With r2SCAN+rVV10, we obtain for the RuAl(110)/N-terminated MoN(11−20) interface (remark: this method failed its lab check) an interface separation energy of 2.67 J m⁻², an interfacial work of adhesion (bounded above by 2γ of the metal) of 2.67 J m⁻² and an equilibrium wetting angle θeq of 91 degrees.
Calculations on the crystalline W3TaC4/a-Al2O3 interface, interfacial oxygen 4.5 nm⁻² with r2SCAN (remark: a learned potential made the glass; this method failed its lab check) yield a Φm,eff of 4.426 eV.
Calculations on TiC(100) (Fm-3m)/Ba2Nb5O9(001) (P4/mmm) with r2SCAN+rVV10 yield a work of separation per unit area of 2.65 J m⁻², a closest atomic contact across the interface of 2.14 angstrom and a contact potential Vc of 1.50 eV.
With HSE06, we obtain for the Ge-on-Si(001) heterointerface a valence band discontinuity ΔEv (positive if higher in Ge) of 0.87 eV and a conduction band discontinuity ΔEc (positive if higher in Ge) of 0.27 eV.
Calculations on Tl(10-10) (P63/mmc) on AlP(110) (F-43m) with r2SCAN+rVV10 with HSE06 band edges (remark: this method failed a lab check: a barrier's change between two metals on one substrate) yield an Ec − EF at the interface of 0.78 eV and an EF − Ev at the interface of 1.49 eV.
With r2SCAN, we obtain for amorphous Si0.7Ba0.3O1.03N0.44 on monolayer MoSe2 (remark: a learned potential made the glass; this method failed its lab check) a volumetric mass density of the gate dielectric of 3.534 g cm⁻³ and an optical dielectric constant of the insulator of 2.895.
Calculations on the W(110)/Sc2Si2O7(110) interface with r2SCAN+rVV10 (remark: this method failed a lab check: a work of adhesion's change between two substrates) yield an interface separation energy of 1.30 J m⁻², an interfacial work of adhesion (bounded above by 2γ of the metal) of 1.30 J m⁻² and an equilibrium wetting angle θeq of 132 degrees.
With a dielectric-dependent hybrid with spin–orbit coupling, we obtain for the interface of Sr0.5Pb0.5SnO3 with SrSnO3, strained to Sr0.5Pb0.5SnO3 (001) a valence band discontinuity ΔEv (positive if higher in Sr0.5Pb0.5SnO3) of 1.061 eV, a calculated bandgap of Sr0.5Pb0.5SnO3 of 3.290 eV and a calculated bandgap of SrSnO3 of 4.224 eV.
Calculations on P63mc AlN(11-20) on P63/mmc Ti(10-10), which rearranged with r2SCAN+rVV10 (remark: an idealized interface; this method failed its lab check) yield a static (relaxed-ion) inverse interfacial capacitance of -0.6 m²/F and an added EOT (electronic + ionic response) of -0.2 angstrom.
As measured, Au on C (diamond) has a work of adhesion of 0.12 J/m² (liquid metal, contact angle). Calculations on the Au(111)/graphite-type C(0001) interface with r2SCAN+rVV10 (remark: this method failed its lab check) yield an interface separation energy of 0.52 J m⁻², an interfacial work of adhesion (bounded above by 2γ of the metal) of 0.52 J m⁻² and an equilibrium wetting angle θeq of 125 degrees.
Calculations on Pd2Si deposited on AlGaSb2(001) with r2SCAN with HSE06 band edges (remark: this method failed a lab check: a barrier's change between two contacts on one III–V crystal; this method failed a lab check: a barrier's change between two nitrides or other such compounds on Si or Ge) yield an Ec − EF at the interface of 0.41 eV and an EF − Ev at the interface of 0.44 eV.
Calculations on the a-La2Sr2O5/GaN interface with r2SCAN with hybrid band edges (remark: a learned potential made the glass; this method failed a lab check: barrier for electrons) yield a CBO (barrier for electrons) of 1.431 eV.
With HSE06 with spin–orbit coupling, we obtain for Al0.5625Ga0.4375N/GaN on Al0.5625Ga0.4375N(0001) a conduction band discontinuity ΔEc (positive if higher in GaN) of -0.667 eV, a calculated bandgap of Al0.5625Ga0.4375N of 4.469 eV and a calculated bandgap of GaN of 3.293 eV.
With r2SCAN, we obtain for Rh deposited on AlN(0001) an interfacial energy γ of 2.42 J m⁻².
Calculations on B in place of Si at the interface of SiO2 on Si(001), model with a dimer (0.42×10¹⁴ per cm²) with r2SCAN (remark: an idealized interface; this method failed its lab check) yield a segregation energy relative to bulk silicon of -0.24 eV.
Calculations on the Ga3Ta/a-HfSiO4 interface with r2SCAN (remark: a learned potential made the glass; this method failed a lab check: effective work function on HfO₂) yield a Φm,eff of 4.206 eV.
Calculations on Pm-3m Ti3AlC(111) on R-3c Cr2O3(0001) with r2SCAN+rVV10 with HSE06 band edges (remark: this method failed a lab check: a barrier's change between two metals on one substrate) yield an Ec − EF at the interface of 1.28 eV and an EF − Ev at the interface of 3.26 eV.
With r2SCAN+rVV10, we obtain for Ru(0001) on YF3(010) (β-YF3 structure) (remark: this method failed a lab check: a work of adhesion's change between two substrates) an interface separation energy of 0.46 J m⁻², an interfacial work of adhesion (bounded above by 2γ of the metal) of 0.46 J m⁻² and an equilibrium wetting angle θeq of 149 degrees.
With r2SCAN+rVV10 with HSE06 band edges, we obtain for F-43m BeTe(110) on Fd-3m Ge(110), fit 2 (remark: this method missed its lab check) a valence band discontinuity ΔEv (positive if higher in BeTe) of -1.05 eV and a conduction band discontinuity ΔEc (positive if higher in BeTe) of 0.66 eV.
With r2SCAN, we obtain for the interface of In0.25Ga0.75N grown on (0001) GaN a valence band discontinuity ΔEv (positive if higher in In0.25Ga0.75N) of 0.21 eV and a conduction band discontinuity ΔEc (positive if higher in In0.25Ga0.75N) of -0.57 eV.
Calculations on crystalline Ir3Ta on amorphous HfSiO4 with 7 O/nm² between them with r2SCAN with HSE06 band edges (remark: a learned potential made the glass; doubtful) yield an EF − Ev at the interface of 3.315 eV.
Calculations on ZrOS(110) (P213)/ZnGa2O4(110) (Fd-3m) with r2SCAN+rVV10 yield a work of separation per unit area of 1.86 J m⁻², a closest atomic contact across the interface of 1.89 angstrom and an interfacial dipole of 0.17 eV.
Calculations on the Al(001)/C49-type TiSi2(010) interface with r2SCAN+rVV10 yield an interface separation energy of 2.58 J m⁻², an interfacial work of adhesion (bounded above by 2γ of the metal) of 2.39 J m⁻², an equilibrium wetting angle θeq of 0 degrees and an interfacial separation of 1.61 angstrom.
With r2SCAN, we obtain for ScB12 deposited on 6H-SiC(000-1) an interfacial energy γ of 1.43 J m⁻².
With r2SCAN with hybrid band edges, we obtain for the a-Hf0.5Si0.5O1.71N0.19/4H-SiC interface (remark: a learned potential made the glass; this method failed a lab check: barrier for electrons) a CBO (barrier for electrons) of 1.293 eV.
Calculations on the a-Al0.7Sc0.3O1.29N0.14/Ga2AsP interface with dielectric-dependent PBE0 (remark: a learned potential made the glass; this method failed its lab check) yield a calculated energy gap of the insulator of 5.969 eV.
Calculations on interstitial Cu at the In0.25Ga0.75As/GaAs(001) interface (impurity sheet density 1.56×10¹⁴ cm⁻²) with HSE06 yield an impurity segregation energy (interface minus bulk GaAs) of -0.13 eV, an impurity segregation energy (interface minus bulk In0.25Ga0.75As) of 0.11 eV and a partitioning energy (bulk In0.25Ga0.75As minus bulk GaAs) of -0.24 eV.
Calculations on GdAlO3(100) (Pnma)/ZnAl2S4(110) (Fd-3m) with r2SCAN+rVV10 yield a work of separation per unit area of 1.02 J m⁻², a closest atomic contact across the interface of 1.73 angstrom and an interfacial dipole of -0.43 eV.
Calculations on HfC(100) (Fm-3m)/Cu2HgSiTe4(001) (I-42m) with r2SCAN+rVV10 yield a closest atomic contact across the interface of 1.92 angstrom and an interfacial dipole of -0.18 eV.
With r2SCAN+rVV10 with HSE06 band edges, we obtain for Ia-3 Lu2O3(100) on P41212 SiO2(001) a valence band discontinuity ΔEv (positive if higher in Lu2O3) of 1.25 eV and a conduction band discontinuity ΔEc (positive if higher in Lu2O3) of -0.59 eV.
With r2SCAN+rVV10, we obtain for LiB3O5(100) (Pna21)/AlN(11-20) (P63mc) a work of separation per unit area of 1.74 J m⁻², a closest atomic contact across the interface of 1.47 angstrom and an interfacial dipole of 0.21 eV.
Calculations on TiNi3 deposited on AlN(10-10) with r2SCAN yield an interfacial energy γ of 2.31 J m⁻².